Calculated properties

HSE06 gives a magnesium interstitial defect in zinc oxide (in the q = +2 charge state) (remark: rough, as an atom is too loosely held to be harmonic) an on-site force constant of Mg along the softest direction of 10.0 eV/Å², an on-site force constant of Mg along the intermediate principal axis of 10.9 eV/Å² and an on-site force constant of Mg along the stiffest direction of 14.2 eV/Å².